## Sc2PS in P4/mmm, (001) surface
r2SCAN meta-GGA results
surface energy per unit area: 0.77 J m-2

## LuSc3Mo4C8 in No. 166
r2SCAN meta-GGA results
density: 7.26 g/cm^3
formation energy ΔEcp relative to the most competing phases: 40 meV/atom
cohesive energy of the solid: 6.64 eV/atom
DOS at the Fermi level: 0.44 per eV per atom

## KNa3Ta4Si8O28 in No. 1
HSE06 hybrid DFT results
calculated Eg^dir: 6.01 eV
calculated SOC-corrected band gap: 5.90 eV

## Rb4Re2O9 in No. 5, no spin
r²SCAN0 results
V/N: 18.4 Å^3/atom